First-principles data

The reaction O-InMe2* + H2O → O-InMe(OH)* + CH4 (co-reactant's ligand exchange; following O-H* + InMe3 → O-InMe2* + CH4; the grafted In is bonded to one O and one OH of the surface) on OH-terminated α-cristobalite SiO2(101), 4.9 single SiOH/nm² (1.63 nm² surface cell) was studied in r2SCAN+rVV10, where its Bader charge of reacting In (TS) equals 1.66 e and its Bader charge of reacting C (TS) equals -0.46 e.

The point defect Mg_Si in β-Si3N4 (charge -1, spin 1/2, about Cs symmetry, nucleus: Si with 4 N at 1.72 to 1.74 Å, 1.74 Å from the atom with the most spin, mean of 2 alike) was studied in DD-PBE0 on HSE06 geometries, where its Voronoi spin population of the atom equals 0.004 electrons.

the Cl_O defect in melt-quenched amorphous InGaZnO4 (quench rate: 270 K/ps) (O site, original bond lengths 1.84 Å (Ga), 2.05 Å (Zn), 2.14 Å (In), 2.18 Å (Zn)) was studied in HISS (remark: a learned potential made the glass; not checked against measurements; one site in one model), where its (-1/+1) thermodynamic transition level below the conduction band edge equals -0.10 eV.

Cl-substituted SnO2 (P42/mnm, O-site dopant fraction x = 2.08%, N_Cl = 1.1×10²¹ cm⁻³) (ordered neutral dopants, lattice constants fixed at pristine r2SCAN values, dopant site symmetry mm2, SOC neglected) was studied in r²SCAN (remark: the same calculation in HSE06 missed its lab check; another form is close in energy, and other methods may prefer it), where its rigid-band blue shift of the absorption edge of the undoped host at the same electron density equals 1.486 eV, its optical effective mass for the same electron doping modeled by a rigid Fermi-level shift in the undoped host equals 0.405 mₑ and its unscreened free-carrier plasma energy from rigid filling of the undoped host's conduction bands to the same electron concentration equals 1.98 eV.

Within rev-vdW-DF2, the reaction Ru(dmpd)2(g) + 3/2 CH3OH(g) → Ru(s) + 7 C2H4(g) + 3/2 CO(g) (dmpd: 2,4-dimethylpentadienyl) (remark: this method missed its lab check, putting depositions too far uphill) is found to have a reaction energy (electronic) of 4.81 eV, a free energy of reaction, ΔGr, at 200 °C and a partial pressure of 1 bar for each gas of -0.53 eV, a free energy of reaction, ΔGr, at 300 °C and a partial pressure of 1 bar for each gas of -1.52 eV and a free energy of reaction, ΔGr, at 400 °C and a partial pressure of 1 bar for each gas of -2.51 eV.

The point defect Cl_O in alpha-SnO (under the most favourable growth conditions for the dopant, Δμ_Cl = -1.82 eV and Δμ_O = -2.93 eV relative to the elemental phases) was studied in r2SCAN+rVV10 with HSE06 band edges + a hydrogenic model with r2SCAN's band mass (remark: an unsure finite-size correction; not converged with the cell's size; not checked against measurements), where its ΔEf(q = 0) with the Fermi energy at the VBM equals 2.38 eV.

Within transition-state theory on r2SCAN+rVV10, tetrakis(dimethylamido)hafnium adsorbed on a full inhibitor layer of (dimethylamino)trimethylsilane (bound by SiMe3(NMe2) + H* → SiC3H9* + C2H7N; 2.5 per nm²) on a-HfO2 with an OH site density of 6.7 sites/nm² (1.19 nm² supercell, gas pressure 10 Pa) (remark: not checked against measurements; one patch of a glass that a learned potential made; with estimated vibrations) is found to have a log10 of the equilibrium fractional coverage by the intact molecule at 250 °C, ignoring reactions of -7.1.

a free-standing (110) film of 7 cation layers cut from zinc blende (F-43m) ZnO (indexed on a 4.5 × 4.5 × 4.5 Å cell, bare) was studied in r2SCAN+rVV10 (remark: not checked against measurements), where its layer-averaged cation Bader charge (cation layer 1 from the surface, mean of top and bottom) equals 1.22 e, its layer-averaged cation Bader charge (cation layer 2 from the surface, mean of top and bottom) equals 1.25 e, its layer-averaged cation Bader charge (cation layer 3 from the surface, mean of top and bottom) equals 1.25 e and its layer-averaged cation Bader charge (cation layer 4 from the surface, mean of top and bottom) equals 1.26 e.

a neutral Se atom interacting with a neutral Te atom in vacuum (lowest electronic state found, classical scattering, repulsive part of the potential, vs. center-of-mass energy) was studied in scalar-relativistic Hartree-Fock (remark: not checked against measurements), where its transport cross-section σtr at E = 100 eV equals 5.11 Å², its transport cross-section σtr at E = 300 eV equals 3.17 Å², its transport cross-section σtr at E = 1000 eV equals 1.76 Å² and its transport cross-section σtr at E = 3000 eV equals 0.917 Å².

Within r2SCAN+rVV10, zinc blende AlN doped with 8.33% Y on the cation sites (fully relaxed, single Al44Y4N48 SQS) (remark: not checked against measurements) is found to have a ΔE relative to wurtzite of 60.9 meV per formula unit.

Within r2SCAN+rVV10 on r2SCAN geometries, one impact of a neutral 15 eV He atom on bare W(100) (incident along the normal, on a line that passes 1.19 Å from W at the top and 1.11 Å from W 1.5 Å below the top, slab at 0 K, at the moment of the greatest force on the projectile) (remark: not checked against measurements; one trajectory, not a mean) is found to have a potential energy change ΔE_pot from the resting slab and far-off projectile of 9.98 eV.

Within HSE06 ΔSCF, an N atom (bonded to 4 Ga at 1.91 to 1.97 Å; 2.4 Å from the defect's centre; 6.1 Å into the GaN from the interface at the N face (000-1) of GaN) at interstitial H (charge -1; 5.5 Å into the GaN from the interface at the Ga face (0001) of GaN) in a stack of fully strained Al0.25Ga0.75N on (0001) GaN (remark: atoms' shifts narrowly missed their lab check; one small model of the interface; the alloy is an ordered stand-in) is found to have a defect-induced shift in the N 1s binding energy of the same atom of -0.81 eV.

the Ir(CH2CHCH2)2* + O* → Ir(CH2CHCH2)(CH2CCH2)* + OH* step on the (111) surface of Ir was studied in r2SCAN+rVV10//rev-vdW-DF2 (remark: this method puts whole depositions too far uphill), where its reaction energy E_rxn, non-interacting separate adsorbates equals -0.06 eV.

the gas-phase dissociation ZrMeF⁺ → ZrF + CH3⁺ was studied in ωB97M-V//ωB97X-D3(BJ) (remark: not checked against measurements; a ground state's spin is unsure), where its energy of dissociation at 0 K equals 6.05 eV.

A Zn atom (bonded to 3 O at 1.92 to 2.00 Å; 6.2 Å into the amorphous InGa3Zn2O8 from the interface) in a stack of bilayer of a-Al2O3 on top of a-InGa3Zn2O8 was studied in PBEsol ΔSCF on HSE06 geometries (remark: atoms' shifts narrowly missed their lab check; one small model of the interface), where its ΔEB(Zn 2p) referenced to the average line position inside the a-InGa3Zn2O8 layer equals 0.65 eV, its initial-state component of the zinc 2p chemical shift from the mean peak position inside the amorphous InGa3Zn2O8 equals 0.63 eV and its final-state contribution to the Zn 2p core-level shift relative to the mean line inside the amorphous InGa3Zn2O8 equals 0.02 eV.

Within r²SCAN, the point defect Hf_i in Hf2Si in I4/mcm, No. 140 (remark: not checked against measurements; a lower path may exist) is found to have a pressure derivative of the migration enthalpy, ∂Hm/∂p, for hops along c of 2.6 Å^3, a Vineyard attempt frequency along c of 0.56 THz and an absolute value of the imaginary vibrational frequency at the transition state for the jump along the c axis of 0.5 THz.

Within HSE06 on r2SCAN geometries, an O atom (bonded to 3 In and 1 Zn; 3.57 Å from the defect) at interstitial H (charge -1; as H on metal; nearest metals Ga at 1.6 Å, In at 1.9 Å, Ga at 2.7 Å, Zn at 3.1 Å and Ga at 3.2 Å) in amorphous In-Ga-Zn-O (In:Ga:Zn = 2:2:1) (remark: such values missed their lab check; a learned potential made the glass; usually not the lowest form at this charge; the sign means little, as η is near 1) is found to have a ¹⁷O NMR quadrupolar coupling parameter C_Q of 2.97 MHz.

the reaction TiCl4* → TiCl3* + Cl* on Si-terminated C54-TiSi2(111) precovered with 5.9 Cl per nm² (surface cell area 1.36 nm²) was studied in r2SCAN+rVV10//rev-vdW-DF2 (remark: the same calculation in rev-vdW-DF2 missed its lab check on clean surfaces' barriers; the surface itself rearranges; the layer rearranges into a higher form than its reference, and a lower one may exist), where its ETS − EIS, with the adsorbed reactant as initial state equals 0.74 eV.

Within r2SCAN+rVV10, Y-doped layered hexagonal Al0.75Sc0.25N (12.5% of cation sites, layers held flat) (fully relaxed, single Al30Sc12Y6N48 SQS) (remark: not checked against measurements) is found to have a lattice constant a of 3.484 Å and a lattice constant c of 4.379 Å.

Within r2SCAN+rVV10, butanal adsorbed on m-ZrO2(-111) hydroxylated with 4.5 bridging OH nm⁻² (1.33 nm² supercell) (remark: includes a rearrangement of the surface) is found to have a nearest-neighbor distance from the molecule's O to surface Zr of 2.36 Å and an adsorbate net charge from Bader analysis of -0.01 e.

Within PBEsol, perovskite-phase CaTiO3 with La occupying 2 of the Ca sites and Ga occupying 2 of the Ti sites in 8 formula units (one special quasirandom structure relaxed to zero stress, space group Pm, pseudocubic a ≤ b ≤ c) (remark: not checked against measurements; the perovskite cell's tilts and polarity may come from its cation order; the cell is polar, so this may be a frozen ferroelectric's response; includes local shifts around the defects) is found to have an ionic contribution to the polarization based on formal charges of 2.5 μC cm⁻².

A surface Mo atom (bonded to 10 Mo, and to Sn of the adsorbate; level with the adsorbate-free surface's top heavy atom) beside reacted SnCl4 (split into Sn (on Mo) and 4 × Cl (on Mo)) on bare Mo(110) (coverage 0.89 per nm²) was studied in r2SCAN+rVV10 (remark: other products may be lower), where its minimum bond distance r_min(Mo–Mo) equals 2.61 Å, its largest bonded Mo–Mo distance equals 3.24 Å and its d(Mo–Sn_ads) equals 2.72 Å.

Within rev-vdW-DF2, Al/Ni-terminated NiAl(110) with adsorbed CH3NCH2CH2N (remark: this method missed its lab check) is found to have a ΔEf (vs. CH4(g), NH3(g), H2(g)) of 2.57 eV.

Within HSE06 + Boltzmann transport with a constant relaxation time, TiP-type HfP (crystal structure from r2SCAN) (remark: the same calculation in r2SCAN missed its lab check on Hall coefficients for a constant mean free path) is found to have an ordinary low-field Hall coefficient RH for B ∥ a at 295 K (negative for electrons) of -20.1 ×10⁻¹⁰ m³/C, a low-field ordinary RH (295 K, H ∥ c) of -7.81 ×10⁻¹⁰ m³/C and an ordinary ⟨RH⟩ (295 K, B → 0, orientation average) of -16.0 ×10⁻¹⁰ m³/C.